Task: estimate the r²SCAN result for tetragonal YIn(PO<sub>4</sub>)<sub>2</sub> (space group I-4m2).
Answer: average Bader charge of Y 2.33 e, average Bader charge of In 2.16 e, average Bader charge of P 3.88 e and average Bader charge of O -1.53 e

Q: What does r2SCAN+U give for Ni2MnF6 (space group P-31m)?
A: The electric field gradient (EFG) V<sub>zz</sub> at nickel nuclei is 0.102 ×10²¹ V/m², the η<sub>Q</sub>(Ni) is 0.00, the unsigned quadrupole coupling constant (QCC) of Ni is 0.399 MHz, the highest pure quadrupole resonance frequency of nickel is 0.199 MHz, the electric field gradient (EFG) V<sub>zz</sub> at manganese nuclei is -0.082 ×10²¹ V/m² and the η<sub>Q</sub>(Mn) is 0.00.

Q: What does r²SCAN give for monoclinic Mg<sub>2</sub>TaN<sub>3</sub> (space group C2/m)?
A: The conduction-band effective mass is 0.43 m0.

Task: estimate the r2SCAN+U result for monoclinic La<sub>2</sub>Mn<sub>3</sub>Sb<sub>3</sub>O<sub>14</sub> (space group C2/m).
Answer: DOS effective mass m<sub>d</sub>* of the conduction band 2.2 m0, conduction-band effective DOS at 300 K 8e+19 per cm³, spacing of the two lowest conduction bands in the spin channel of the CBM 1.57 eV, separation between the spin-up and spin-down conduction band minima 0.52 eV, effective mass of holes 2.6 m0 and density-of-states mass m<sub>d</sub>* for holes 1.8 m0